Calculated properties

formula	system	method	remark	result
methylated amorphous SiO2 with 2.8 Si-CH3/nm² and 1.4 OH/nm² (model of SiOCH)	reaction O-H* + MoCl5 → O-MoCl4* + HCl at a full inhibitor layer of bis(dimethylamino)dimethylsilane (bound by SiMe2(NMe2)2 + H* → SiC4H12N* + C2H7N; 0.7 per nm²), surface cell area 1.45 nm², p = 10 Pa	transition-state theory on optB88-vdW//r2SCAN+rVV10	not checked against measurements; one patch of a glass that a learned potential made; the slab may have a lower form; with estimated vibrations	−k_B d ln k_des/d(1/T) of the gaseous product at 400 °C 0.22 eV; 400 °C desorption rate constant of the gaseous product, as log10(k/s⁻¹) 12.2
amorphous HfO2 with 6.7 OH per nm²	reaction O-H* + HfI4 → O-HfI3* + HI at a full inhibitor layer of butanethiol (bound by BuSH + OH* → C4H9S* + H2O; 3.3 per nm²), less one molecule per cell,, 1.19 nm² cell, gas at 10 Pa	transition-state theory on r2SCAN+rVV10	not checked against measurements; one patch of a glass that a learned potential made; the separated products may be too high; with estimated vibrations	−k_B d ln k_des/d(1/T) of the gaseous product at 250 °C 0.45 eV; log10 of the product desorption prefactor in s⁻¹ (250 °C) 15.5; 250 °C desorption rate constant of the gaseous product, as log10(k/s⁻¹) 11.2
β-Si3N4(0001) (surface coverage per nm²: 6.0 Cl, 6.0 NH)	reaction Cl* + aniline → NHPh* + HCl, surface cell area 1.50 nm², p = 10 Pa	transition-state theory on ωB97M-V//r2SCAN+rVV10	not checked against measurements	−k_B d ln k_des/d(1/T) of the gaseous product at 250 °C 0.21 eV; 250 °C desorption rate constant of the gaseous product, as log10(k/s⁻¹) 12.3
amorphous Al2O3 film surface with an areal OH density of 7.2/nm²	reaction O-H* + HfI4 → O-HfI3* + HI, surface cell area 1.11 nm², p = 10 Pa	transition-state theory on rev-vdW-DF2//r2SCAN+rVV10	not checked against measurements; one patch of a glass that a learned potential made; other bonds change too; the slab has a lower form	−k_B d ln k_des/d(1/T) of the gaseous product at 250 °C 0.34 eV; 250 °C desorption rate constant of the gaseous product, as log10(k/s⁻¹) 11.8